First-principles data

* Te-doped BAs (F-43m, 3.12% of As sites substituted, 1.1×10²¹ cm⁻³), neutral dopants arranged periodically, fixed undoped r2SCAN cell, without spin-orbit interaction: LAK on r2SCAN geometries (remark: not checked against measurements) Ω_cell × rms electron–dopant matrix element Mkk′ for k and k′ 0.66 Å⁻¹ apart at 0.01 eV from the band edge 31 eV Å³
* amorphous In-Ga oxide (In:Ga = 1:1), O atom (bonded to 3 In; 2.80 Å from the defect) at an O vacancy (charge +2; the missing O was bonded to 1 In and 2 Ga; nearest metals In at 2.4 Å, Ga at 2.9 Å, In at 3.3 Å, Ga at 3.4 Å and Ga at 3.5 Å): DFT (r2SCAN) (remark: such values missed their lab check; a learned potential made the glass; includes a lasting rearrangement of the glass) ¹⁷O NMR quadrupolar coupling parameter C_Q 6.05 MHz, quadrupolar asymmetry parameter ηQ 0.24
* pristine Pt(111), ordered monolayer of the carboxylic acid C7HF5O2 (R-COOH → RCOO* + ½ H2, R = pentafluorophenyl), grafting density 4.28 molecules/nm², 2 per simulation cell: rev-vdW-DF2 (remark: this kind of calculation missed its lab check; such changes were mostly too negative) WF shift vs. uncoated substrate -0.37 eV
* amorphous Ga-Zn oxide (Ga:Zn = 2:1), O atom (bonded to 3 Ga and 1 Zn; 3.46 Å from the defect) at an O vacancy (charge 0; the missing O was bonded to 2 Ga and 2 Zn; nearest metals Ga at 1.6 Å, Ga at 1.8 Å, Zn at 2.5 Å, Zn at 2.6 Å and Zn at 2.8 Å): DFT (r2SCAN) (remark: not checked against measurements; a learned potential made the glass; with the core hole its sign may differ) initial-state oxygen 1s core-electron binding energy minus its mean value in the film without defects -0.38 eV, O 1s binding energy shift in the initial-state approximation, relative to the same atom without the defect -0.23 eV
* monoclinic HfO2, defect pair of a H interstitial and Hf-site La, net charge 0 e: DFT (r2SCAN) net Bader charge of one oxygen atom located 3.7 Å from the centre of the defect -1.30 e, net Bader charge of one hafnium atom located 4.1 Å from the centre of the defect 2.64 e, net Bader charge of one oxygen atom located 4.4 Å from the centre of the defect -1.34 e, net Bader charge of one oxygen atom located 5.0 Å from the centre of the defect -1.34 e, net Bader charge of one oxygen atom located 5.2 Å from the centre of the defect -1.29 e
* bare Mo(110) surface, band of the C-H stretch of CH3 bonded to three Mo (one mode per cell) at the reacting site after the step AlMe2(OiPr) → AlMe(OiPr)* + Me*, cell covering 1.1 square nanometres: rev-vdW-DF2 (remark: such values missed their lab check in r2SCAN+rVV10; the product may have lower forms) harmonic wavenumber 2793 1/cm
* bimolecular gas-phase exchange Mo(CH3)3Cl2 + Al(CH3)3 → Mo(CH3)4Cl + Al(CH3)2Cl: r2SCAN-D4//ωB97X-D3(BJ) (remark: not checked against measurements; a lower saddle may exist) activation enthalpy ΔH‡ at 298 K for the doublet pathway from isolated reactants -11.3 kJ mol⁻¹
* pristine Rh(111), F atom (in F5W; bonded to W; F-W 1.85 Å; one of 2 alike) of the adsorbed product of the step WF6 → WF5* + F*, surface coverage 1.01 nm⁻²: r2SCAN on r2SCAN+rVV10 geometries (remark: the product may have lower forms) Bader charge on F in the ground state -0.60 e, Bader charge of F with the core hole (hole charge included) 0.02 e, screening electrons gained by the adsorbate with the core hole (Bader count, which overstates charge transfer) 0.71